We ran DFT-HSE06 on BeAlBO4 in Pc and found that its E_form is -2.81 eV per atom.